HfSb (P213) by r2SCAN -> electronic density of states near the Fermi level (within about 0.4 eV) 0.377 states/eV per atom, GH 61.52 GPa, Hill Young's modulus EH 157.1 GPa, stiffness matrix element C11 230.8 GPa, stiffness matrix element C12 60.93 GPa, stiffness matrix element C44 49.47 GPa
Al₃Co₃Si (R-3m, No. 166), neutral Vac_Si center, simulation box of 28 atoms by PBEsol -> electronic density of states near the Fermi level (within about 0.4 eV) 0.546 states/eV per atom, spin polarization P close to the Fermi level 7.33 %, net spin magnetisation per cell 2.359 μ_B, largest atomic spin magnetic moment 0.216 μ_B